Calculated properties

A Cl atom (no bond to the surface; accepting 3 H bonds from O) of reacted ZrCl4 (split into Cl3Zr (on O) and Cl (with no bond to the surface)) on Si(111), with one OH on each top Si atom (coverage 0.87 per nm²) was studied in r2SCAN ΔSCF on r2SCAN+rVV10 geometries (remark: its lab check passed, but had no case like this; an idealized termination; other products may be lower), where its Cl 2p3/2 BE (vs. E_vac of the adsorbate-free surface, one-point calibration to experiment) equals 202.09 eV.

A Cl atom (in Cl5Si2; bonded to Si; one of 5 alike) of the adsorbed product of the step Si-H* + Si2Cl6 → Si-Si(SiCl3)Cl2* + HCl (SiCl3 = trichlorosilyl) on (100)-oriented Si₀.₅Ge₀.₅ in the 2×1 dimer reconstruction with one chemisorbed H at every dimer atom (0.82 nm⁻² coverage) was studied in HSE06 ΔSCF on r2SCAN+rVV10 geometries (remark: its lab check passed, but had no case like this; one random arrangement of the alloy; the product may have lower forms), where its Cl 2p3/2 BE (vs. E_vac of the adsorbate-free surface, one-point calibration to experiment) equals 204.90 eV.

Within r2SCAN ΔSCF on r2SCAN+rVV10 geometries, a Cl atom (in ClMoO2; bonded to Mo, and to Y of the surface) of reacted MoO2Cl2 (split into ClMoO2 (on O and Y) and Cl (on Y)) on hydroxylated (111) surface of bixbyite-type Y₂O₃ with a bridging OH coverage of 3.1 nm⁻² (0.52 nm⁻² coverage) (remark: its lab check passed, but had no case like this; other products may be lower) is found to have a Cl 2p3/2 BE (vs. E_vac of the adsorbate-free surface, one-point calibration to experiment) of 202.62 eV.

A Cl atom (in Cl3Si; bonded to Si, and to Cu of the surface; one of 2 alike) of reacted SiCl4 (split into Cl3Si (on Cu) and Cl (on Cu)) on clean Cu(100) (0.99 nm⁻² coverage) was studied in RPBE ΔSCF on r2SCAN+rVV10 geometries (remark: its lab check passed, but had no case like this; other products may be lower), where its Cl 2p3/2 BE (vs. EF, one-point calibration to experiment) equals 199.22 eV.

A Cl atom (bonded to Hf) of intact adsorbed HfCl4 on clean Pd(111) (0.95 nm⁻² coverage) was studied in RPBE ΔSCF on r2SCAN+rVV10 geometries (remark: its lab check passed, but had no case like this; a charge-transfer final state, so the main line may lie higher), where its Cl 2p3/2 BE (vs. EF, one-point calibration to experiment) equals 197.83 eV.

Within PBEsol ΔSCF on r2SCAN+rVV10 geometries, a Cl atom (bonded to Al of the surface) of reacted BCl3 (split into BCl2 (on O) and Cl (on Al)) on hydroxylated α-Al2O3(0001), with 5.1 terminal OH and 5.1 bridging OH per nm² (coverage 0.73 per nm²) (remark: its lab check passed, but had no case like this; other products may be lower) is found to have a Cl 2p3/2 BE (vs. E_vac of the adsorbate-free surface, one-point calibration to experiment) of 204.45 eV.

Within r2SCAN ΔSCF on r2SCAN+rVV10 geometries, a Cl atom (bonded to Mo; one of 2 alike) of intact adsorbed MoO2Cl2 on zinc-blende ZnS(110) with one H₂S per outermost Zn, two thirds intact and one third as SH + H (0.82 nm⁻² coverage) (remark: its lab check passed, but had no case like this; the surface is metastable, as it has a lower form) is found to have a Cl 2p3/2 BE (vs. E_vac of the adsorbate-free surface, one-point calibration to experiment) of 203.52 eV.

A Cl atom (bonded to W, and to Ti of the surface; Cl-W 2.41 Å, Cl-surface Ti 2.43 Å; one of 2 alike) of intact adsorbed WOCl4 on pristine TiN(100) (0.86 nm⁻² coverage) was studied in r2SCAN ΔSCF on r2SCAN+rVV10 geometries (remark: its lab check passed, but had no case like this), where its Cl 2p3/2 BE (vs. EF, one-point calibration to experiment) equals 199.33 eV.

A Cl atom (bonded to Hf; one of 2 alike) of intact adsorbed HfCl4 on aminated (001) surface of monoclinic HfO₂ with 3.8 bridging NH₂ and 3.8 bridging OH groups per nm² (0.95 nm⁻² coverage) was studied in HSE06 ΔSCF on r2SCAN+rVV10 geometries (remark: its lab check passed, but had no case like this; the surface is metastable, as it has a lower form), where its Cl 2p3/2 BE (vs. E_vac of the adsorbate-free surface, one-point calibration to experiment) equals 203.15 eV.

Within RPBE ΔSCF on r2SCAN+rVV10 geometries, a Cl atom (in Cl3W; bonded to W, and to Al of the surface; one of 3 alike) of the adsorbed product of the step WCl4* → WCl3* + Cl* (earlier: WCl5 dissociates at its bond to Cl) on bare Al(111) (coverage 0.91 per nm²) (remark: its lab check passed, but had no case like this; the product may have lower forms) is found to have a Cl 2p3/2 BE (vs. EF, one-point calibration to experiment) of 198.99 eV.

A Cl atom (bonded to Hf, and to Zr of the surface; accepting an H bond from O; one of 2 alike) of intact adsorbed HfCp2Cl2 on OH-terminated m-ZrO₂(1̄11) (4.5 bridging OH nm⁻²) (0.75 nm⁻² coverage) was studied in r2SCAN ΔSCF on r2SCAN+rVV10 geometries (remark: its lab check passed, but had no case like this; partly dissociated, with a bond stretched by over 18%; at best metastable, as a reacted form is lower; a bond of the surface opens), where its Cl 2p3/2 BE (vs. E_vac of the adsorbate-free surface, one-point calibration to experiment) equals 203.45 eV.

A Cl atom (bonded to 3 Co of the surface; one of 2 alike) of the adsorbed product of the step SiH2Cl* → SiH2* + Cl* (earlier: SiH2Cl2 dissociates at its bond to Cl) on clean Co(0001) (1.19 nm⁻² coverage) was studied in RPBE ΔSCF on r2SCAN+rVV10 geometries (remark: its lab check passed, but had no case like this; the product may have lower forms), where its Cl 2p3/2 BE (vs. EF, one-point calibration to experiment) equals 198.65 eV.

Within PBEsol ΔSCF on r2SCAN+rVV10 geometries, a Cl atom (in Cl2Zr; bonded to Zr) of the adsorbed product of the step O-H* + O-ZrCl3* → (O)2ZrCl2* + HCl (earlier: ZrCl4 binds at O-H and loses Cl as HCl) on InGaZnO₄ (amorphous, 6.9 surface OH per nm²) (0.86 nm⁻² coverage) (remark: its lab check passed, but had no case like this; one small patch, and a learned potential made the glass; the surface is metastable, as it has a lower form; the product may have lower forms) is found to have a Cl 2p3/2 BE (vs. E_vac of the adsorbate-free surface, one-point calibration to experiment) of 202.69 eV.

Within r2SCAN ΔSCF on r2SCAN+rVV10 geometries, a Cl atom (bonded to Ta; Cl-Ta 2.33 Å; one of 3 alike) of intact adsorbed TaCl5 on bare Ge(100) p(2×2) surface with tilted dimers (0.78 nm⁻² coverage) (remark: its lab check passed, but had no case like this; less sure, as electrons probably drifted into a level that the hole pulls down) is found to have a Cl 2p3/2 BE (vs. E_vac of the adsorbate-free surface, one-point calibration to experiment) of 203.78 eV.

A Cl atom (bonded to Mo, and to Ta of the surface; Cl-Mo 2.52 Å, Cl-surface Ta 2.46 Å; one of 2 alike) of intact adsorbed MoCl5 on bare cubic TaN(100), distorted (coverage 0.65 per nm²) was studied in r2SCAN ΔSCF on r2SCAN+rVV10 geometries (remark: its lab check passed, but had no case like this; the thin slab distorts; the surface is metastable, as it has a lower form; may be in another magnetic state; the slab is probably too thin, so it may be 0.4 eV off), where its Cl 2p3/2 BE (vs. EF, one-point calibration to experiment) equals 198.99 eV.

A Cl atom (in Cl3W; bonded to W, and to W of the surface; one of 2 alike) of the adsorbed product of the step WCl4* → WCl3* + Cl* (earlier: WCl5 dissociates at its bond to Cl) on clean W(110) (0.88 nm⁻² coverage) was studied in r2SCAN ΔSCF on r2SCAN+rVV10 geometries (remark: its lab check passed, but had no case like this; the product may have lower forms), where its Cl 2p3/2 BE (vs. EF, one-point calibration to experiment) equals 198.63 eV.

A Cl atom (bonded to Mo; accepting an H bond from O; Cl-Mo 2.36 Å) of intact adsorbed MoO2Cl2 on Ta₂O₅ (amorphous, 4.7 surface OH per nm²) (0.79 nm⁻² coverage) was studied in HSE06 ΔSCF on r2SCAN+rVV10 geometries (remark: its lab check passed, but had no case like this; one small patch, and a learned potential made the glass; the surface is metastable, as it has a lower form), where its Cl 2p3/2 BE (vs. E_vac of the adsorbate-free surface, one-point calibration to experiment) equals 203.43 eV.

A Cl atom (in BCl2; bonded to B; one of 2 alike) of reacted BCl3 (split into BCl2 (on N) and Cl (on Si)) on bare β-Si3N4(10-10) (coverage 0.76 per nm²) was studied in PBEsol ΔSCF on r2SCAN+rVV10 geometries (remark: its lab check passed, but had no case like this; other products may be lower), where its Cl 2p3/2 BE (vs. E_vac of the adsorbate-free surface, one-point calibration to experiment) equals 205.35 eV.

Within r2SCAN ΔSCF on r2SCAN+rVV10 geometries, a Cl atom (in ClF2; bonded to 2 F, and to O of the surface) of reacted ClF3 (split into ClF2 (on O and Zn) and F (on Zn)) on hydroxylated wurtzite ZnO(0001) (5.6 bridging OH/nm²) (0.92 nm⁻² coverage) (remark: its lab check passed, but had no case like this; the slab has an unscreened polarization field; the slab's own field lowers the top's lines by roughly 0.2 eV against the substrate's; other products may be lower; less sure, as electrons probably drifted into a level that the hole pulls down) is found to have a Cl 2p3/2 BE (vs. E_vac of the adsorbate-free surface, one-point calibration to experiment) of 206.56 eV.

A Cl atom (in Cl3Zr; bonded to Zr) of reacted ZrCl4 (split into Cl3Zr (on In and O) and Cl (on In)) on bare bixbyite In2O3(111) (coverage 0.56 per nm²) was studied in r2SCAN ΔSCF on r2SCAN+rVV10 geometries (remark: its lab check passed, but had no case like this; other products may be lower), where its Cl 2p3/2 BE (vs. E_vac of the adsorbate-free surface, one-point calibration to experiment) equals 203.64 eV.

Within r2SCAN ΔSCF on r2SCAN+rVV10 geometries, a Cl atom (bonded to 4 Ta of the surface) of reacted MoCl5 (split into Mo (on Ta) and 5 × Cl (on Ta)) on bare Ta(110) (coverage 0.81 per nm²) (remark: its lab check passed, but had no case like this; other products may be lower) is found to have a Cl 2p3/2 BE (vs. EF, one-point calibration to experiment) of 199.85 eV.

A Cl atom (in Cl3Hf; bonded to Hf; Cl-Hf 2.33 Å; one of 2 alike) of the adsorbed product of the step HfCl4 → HfCl3* + Cl* on bare InAs(110) (coverage 0.64 per nm²) was studied in HSE06 ΔSCF on r2SCAN+rVV10 geometries (remark: its lab check passed, but had no case like this; the product may have lower forms), where its Cl 2p3/2 BE (vs. E_vac of the adsorbate-free surface, one-point calibration to experiment) equals 204.65 eV.

A Cl atom (in Cl5Si2; bonded to Si; accepting an H bond from O; one of 4 alike) of the adsorbed product of the step O-H* + Si2Cl6 → O-Si(SiCl3)Cl2* + HCl (SiCl3 = trichlorosilyl) on La₂O₃(0001) (hexagonal, hydroxylated, 10.0 OH/nm²) (0.83 nm⁻² coverage) was studied in HSE06 ΔSCF on r2SCAN+rVV10 geometries (remark: its lab check passed, but had no case like this; one of several forms of this termination; the surface is metastable, as it has a lower form; the product may have lower forms; a little less sure, as it converged slowly), where its Cl 2p3/2 BE (vs. E_vac of the adsorbate-free surface, one-point calibration to experiment) equals 203.11 eV.

Within HSE06 ΔSCF on r2SCAN+rVV10 geometries, a Cl atom (bonded to 2 F, and to O of the surface) of intact adsorbed ClF3 on hydroxyl-covered anatase TiO₂(001) with a terminal OH density of 4.7 × 10¹⁴ cm⁻² (0.78 nm⁻² coverage) (remark: its lab check passed, but had no case like this; the real surface's full reconstruction is left out; partly dissociated, with a bond stretched by over 18%; less sure, as electrons probably drifted into a level that the hole pulls down; functionals disagree widely) is found to have a Cl 2p3/2 BE (vs. E_vac of the adsorbate-free surface, one-point calibration to experiment) of 209.73 eV.